Calculations on AgCuBr2 [No. 160] with PET-MAD-S 1.6 (machine-learned potential) yield a Voigt–Reuss–Hill shear modulus of 3.88 GPa, a VRH Young's modulus of 11.27 GPa, an elastic tensor component C11 of 45.28 GPa, an elastic tensor component C12 of 34.00 GPa, an elastic tensor component C13 of 33.10 GPa and an elastic tensor component C33 of 66.53 GPa.
Calculations on InAlPSb(11-20) [No. 160] (slab thickness = 6.5 Å) with PBE+D3(BJ) (remark: doubtful: it includes the strain energy of another functional's geometry) yield a γ_surf of 0.8 J/m².
Calculations on a Si-for-Bi substitution in In2GaP2Bi [No. 156] (sublattice concentration 1/4) with PET-OMat-S (machine-learned potential) yield an energy of substitution of 0.2 eV.
With LDA, we obtain for AuPdSn2(11-20) [No. 164] (slab thickness = 6.3 Å) a density of states N(E) averaged over approximately E_F ± 0.2 eV of 0.454 states/eV per atom.
Calculations on a neutral Si vacancy (site 9 of 11) in GeSi11 [Cm] (36-atom cell) with r²SCAN yield an avg. 1NN radial relaxation around the defect (+ outward, − inward) of -0.104 angstrom and a maximum atomic displacement in the host lattice of 0.226 angstrom.
With PBE, we obtain for GeSiN2O(0 1 0) [No. 9] (slab thickness = 8.5 Å) an electron affinity (EA) of 4.2 eV.
Calculations on Cu3In2AlO6(1 0 0) [No. 12] (slab thickness = 15.2 Å) with PBEsol yield an IP of 5.0 eV.
With PBE+D3(BJ), we obtain for the (11-20) surface of Cd2Zn3S5 [R3m] (3.9 Å film) (remark: doubtful: it includes the strain energy of another functional's geometry) a γ_surf of 0.5 J/m².